Simulation summary

Crystal & Symmetry & Case & Theory & Result \\
\hline
GaYS3 & R3c, No. 161 & at 0.5 GPa & PET-OMAD-S (machine-learned potential) & G_VRH 23.76 GPa; Young's modulus (Voigt–Reuss–Hill average) 63.78 GPa; C11 115.5 GPa; C12 63.11 GPa; C13 50.08 GPa; C33 73.47 GPa \\
LaBi3 & Pm-3m & - & MACE-MPA-0 (machine-learned potential) & G_VRH 5.39 GPa; Young's modulus (Voigt–Reuss–Hill average) 15.65 GPa; C11 53.61 GPa; C12 52.06 GPa; C44 14.48 GPa; Poisson's ratio νH in the Hill approximation 0.450 \\
Ba2BiSbO6 & Fm-3m & - & PBE & G_VRH 58.82 GPa; Young's modulus (Voigt–Reuss–Hill average) 151.5 GPa; C11 230.3 GPa; C12 63.30 GPa; C44 46.38 GPa \\
MoCoNi & I4mm & - & MACE-MPA-0 (machine-learned potential) & G_VRH 68.15 GPa; Young's modulus (Voigt–Reuss–Hill average) 182.0 GPa; C11 314.3 GPa; C12 101.1 GPa; C13 153.9 GPa; C33 218.2 GPa \\
HfSiZr2O8 & I-42m, No. 121 & - & MACE-MPA-0 (machine-learned potential) & G_VRH 30.04 GPa; Young's modulus (Voigt–Reuss–Hill average) 86.11 GPa; C11 335.7 GPa; C12 212.4 GPa; C13 132.9 GPa; C33 318.3 GPa \\
PTaBr8 & P2/m, No. 10 & - & PBE+D3(BJ) & G_VRH 9.64 GPa; Young's modulus (Voigt–Reuss–Hill average) 24.03 GPa; Poisson's ratio νH in the Hill approximation 0.247 \\
InN & P6_3/mmc, No. 194 & - & rev-vdW-DF2 & G_VRH 37.16 GPa; Young's modulus (Voigt–Reuss–Hill average) 103.2 GPa; energy relative to wurtzite 338.2 meV atom⁻¹; Poisson's ratio νH in the Hill approximation 0.389 \\
ZrCaNP & R3m, No. 160 & - & PET-OMAD-S (machine-learned potential) & G_VRH 67.34 GPa; Young's modulus (Voigt–Reuss–Hill average) 169.4 GPa; C11 188.3 GPa; C12 78.89 GPa; C13 76.29 GPa; C33 212.8 GPa \\
GaB2N2P & P3m1, No. 156 & cell parameters taken from AlB2N2P & MACE-MPA-0 (machine-learned potential) & G_VRH 92.68 GPa; Young's modulus (Voigt–Reuss–Hill average) 244.0 GPa; C11 332.8 GPa; C12 160.6 GPa; C13 138.2 GPa; C33 466.1 GPa \\
Sr2TiPbO6 & Fm-3m & - & PBEsol & G_VRH 73.81 GPa; Young's modulus (Voigt–Reuss–Hill average) 190.7 GPa; C11 284.9 GPa; C12 86.45 GPa; C44 60.45 GPa \\
AlAuS3 & Cc, No. 9 & - & PET-MAD-S 1.6 (machine-learned potential) & G_VRH 27.61 GPa; Young's modulus (Voigt–Reuss–Hill average) 67.56 GPa; Poisson's ratio νH in the Hill approximation 0.224; longitudinal wave velocity of the polycrystalline aggregate 3.862 km/s; transverse elastic wave velocity in the polycrystal 2.305 km/s; Debye temperature ΘD from the average sound velocity 277.7 K \\
SnHfS4 & P-3m1, No. 164 & - & LDA & G_VRH 27.06 GPa; Young's modulus (Voigt–Reuss–Hill average) 66.61 GPa; C11 144.1 GPa; C12 31.96 GPa; C13 12.17 GPa \\
ordered Hg0.25Zn0.75Te & P3m1, No. 156 & - & SevenNet-l3i5+D3(BJ) (machine-learned potential) & G_VRH 14.76 GPa; Young's modulus (Voigt–Reuss–Hill average) 39.99 GPa; C11 63.81 GPa; C12 39.46 GPa; C13 29.56 GPa; C33 90.60 GPa \\
SnCsClI2 & P4/mmm, No. 123 & - & MACE-MPA-0 (machine-learned potential) & G_VRH 8.66 GPa; Young's modulus (Voigt–Reuss–Hill average) 22.40 GPa; C11 39.20 GPa; C12 5.71 GPa; C13 7.99 GPa; C33 40.82 GPa \\
ordered CrSe0.5Te0.5 & Pmn2_1, No. 31 & - & MACE-MPA-0 (machine-learned potential) & G_VRH 20.29 GPa; Young's modulus (Voigt–Reuss–Hill average) 53.88 GPa; Poisson's ratio νH in the Hill approximation 0.328; longitudinal wave velocity of the polycrystalline aggregate 3.621 km/s; transverse elastic wave velocity in the polycrystal 1.833 km/s; Debye temperature ΘD from the average sound velocity 220.5 K \\
SnAlBa & P-6m2, No. 187 & - & PET-MAD-S 1.6 (machine-learned potential) & G_VRH 27.15 GPa; Young's modulus (Voigt–Reuss–Hill average) 66.71 GPa; C11 86.90 GPa; C12 27.36 GPa; C13 23.12 GPa; C33 56.53 GPa \\
rutile WO2 & P42/mnm & - & PET-OMAD-S (machine-learned potential) & G_VRH 134.3 GPa; Young's modulus (Voigt–Reuss–Hill average) 348.3 GPa; C11 394.5 GPa; C12 305.0 GPa; C13 166.7 GPa; C33 500.3 GPa \\
Hf2V4C5 & R-3m, No. 166 & - & PET-OMat-S (machine-learned potential) & G_VRH 91.40 GPa; Young's modulus (Voigt–Reuss–Hill average) 242.4 GPa; C11 341.5 GPa; C12 191.6 GPa; C13 177.8 GPa; C33 318.4 GPa \\
AlYN2 & R-3m, No. 166 & - & PET-MAD-S 1.6 (machine-learned potential) & G_VRH 106.2 GPa; Young's modulus (Voigt–Reuss–Hill average) 267.9 GPa; C11 342.3 GPa; C12 124.2 GPa; C13 80.87 GPa; C33 426.7 GPa \\
Zn6STe5 & P-4m2, No. 115 & - & Stillinger-Weber (force field) & G_VRH 23.75 GPa; Young's modulus (Voigt–Reuss–Hill average) 63.17 GPa; C11 98.93 GPa; C12 41.82 GPa; C13 48.53 GPa; C33 82.39 GPa \\
PdPt4 & R-3m, No. 166 & - & EAM (force field) & G_VRH 63.38 GPa; Young's modulus (Voigt–Reuss–Hill average) 176.6 GPa; C11 373.4 GPa; C12 234.9 GPa; C13 221.3 GPa; C33 369.9 GPa \\
PdPtCo2 & Cmmm, No. 65 & - & EAM (force field) & G_VRH 66.37 GPa; Young's modulus (Voigt–Reuss–Hill average) 181.1 GPa; Poisson's ratio νH in the Hill approximation 0.365; longitudinal wave velocity of the polycrystalline aggregate 4.815 km/s; transverse elastic wave velocity in the polycrystal 2.222 km/s; Debye temperature ΘD from the average sound velocity 317.3 K \\
GeTiO3 & Pm-3m, No. 221 & at 3 GPa & PBE & G_VRH 86.46 GPa; Young's modulus (Voigt–Reuss–Hill average) 225.7 GPa; C11 331.6 GPa; C12 123.5 GPa; C44 76.36 GPa \\
MoOsSe2Te2 & P2/m & - & MACE-MPA-0 (machine-learned potential) & G_VRH 41.19 GPa; Young's modulus (Voigt–Reuss–Hill average) 107.5 GPa \\